{"compound": "Mg2RuH6", "space_group": "R-3", "method": "r²SCAN+rVV10", "calculated density [g/cc]": 3.60, "cohesive energy [eV atom⁻¹]": 3.12}
{"compound": "W2B (ditungsten boride)", "space_group": "I4/mcm", "method": "r2SCAN", "calculated density [g/cc]": 17.09, "decomposition energy ΔE_d (compound minus competing phases) [meV atom⁻¹]": -13, "cohesive energy [eV atom⁻¹]": 7.64, "DOS at the Fermi level [per eV per atom]": 0.54, "expt.": "density 17.14 g/cm³ (γ, tetragonal)"}
{"compound": "TeO2 (tellurium dioxide)", "space_group": "P41212", "method": "r²SCAN+rVV10", "calculated density [g/cc]": 5.24, "decomposition energy ΔE_d (compound minus competing phases) [meV atom⁻¹]": 19, "cohesive energy [eV atom⁻¹]": 3.84, "expt.": "density 6.02 g/cm³ (α), cohesive energy 241.8 kcal/mol"}
{"compound": "ZrMo2O8 (zirconium molybdate)", "space_group": "C2/m", "method": "r²SCAN+rVV10", "calculated density [g/cc]": 4.35, "decomposition energy ΔE_d (compound minus competing phases) [meV atom⁻¹]": 26, "cohesive energy [eV atom⁻¹]": 6.25, "expt.": "ZrMo2O8 (phase not stated): density 3.9 g/cm³"}
{"compound": "NbTlOF4", "space_group": "C2", "method": "r²SCAN+rVV10", "calculated density [g/cc]": 5.95, "cohesive energy [eV atom⁻¹]": 5.17}
{"compound": "CdThGe", "space_group": "I4/mmm", "method": "r2SCAN", "calculated density [g/cc]": 9.44, "cohesive energy [eV atom⁻¹]": 4.17, "DOS at the Fermi level [per eV per atom]": 0.501}
{"compound": "Mg3La2P4", "space_group": "P63/mmc", "method": "r2SCAN", "calculated density [g/cc]": 3.57, "cohesive energy [eV atom⁻¹]": 4.20}
{"compound": "RbScZnPo3", "space_group": "Cmcm", "method": "r²SCAN+rVV10", "calculated density [g/cc]": 6.74, "decomposition energy ΔE_d (compound minus competing phases) [meV atom⁻¹]": -29, "cohesive energy [eV atom⁻¹]": 3.26}
{"compound": "NbNaB4", "space_group": "P6/mmm", "method": "r2SCAN", "calculated density [g/cc]": 4.27, "cohesive energy [eV atom⁻¹]": 5.80, "DOS at the Fermi level [per eV per atom]": 0.06}
{"compound": "TiYGe", "space_group": "P4/nmm", "method": "r2SCAN", "calculated density [g/cc]": 5.50, "decomposition energy ΔE_d (compound minus competing phases) [meV atom⁻¹]": -51, "cohesive energy [eV atom⁻¹]": 5.04, "DOS at the Fermi level [per eV per atom]": 0.37}
{"compound": "Al3HfMg4B4", "space_group": "P-6m2", "method": "r2SCAN", "calculated density [g/cc]": 3.78, "decomposition energy ΔE_d (compound minus competing phases) [meV atom⁻¹]": 76, "cohesive energy [eV atom⁻¹]": 4.31, "DOS at the Fermi level [per eV per atom]": 0.26}
{"compound": "HP3-silicon disulfide", "method": "r2SCAN", "calculated density [g/cc]": 2.28, "decomposition energy ΔE_d (compound minus competing phases) [meV atom⁻¹]": 22, "cohesive energy [eV atom⁻¹]": 4.26, "expt.": "SiS2 (Ibam): cohesive energy 4.21 eV per atom (heats of formation); SiS2 (orthorhombic, Ibam): density 2.04 g/cm³"}
{"compound": "Ag3KO2", "space_group": "Fd-3m", "method": "r2SCAN", "calculated density [g/cc]": 6.51, "decomposition energy ΔE_d (compound minus competing phases) [meV atom⁻¹]": 117, "cohesive energy [eV atom⁻¹]": 2.93}
{"compound": "RbIn3", "space_group": "P4/nmm", "method": "r²SCAN+rVV10", "calculated density [g/cc]": 5.52, "decomposition energy ΔE_d (compound minus competing phases) [meV atom⁻¹]": 23, "cohesive energy [eV atom⁻¹]": 2.41, "DOS at the Fermi level [per eV per atom]": 0.45}
{"compound": "ClF", "space_group": "P21/c", "method": "r²SCAN+rVV10", "calculated density [g/cc]": 2.55, "decomposition energy ΔE_d (compound minus competing phases) [meV atom⁻¹]": 65, "cohesive energy [eV atom⁻¹]": 1.59}
{"compound": "PbUO4 (lead uranate)", "space_group": "R-3m", "method": "r²SCAN+rVV10", "calculated density [g/cc]": 10.12, "decomposition energy ΔE_d (compound minus competing phases) [meV atom⁻¹]": -59, "cohesive energy [eV atom⁻¹]": 6.11}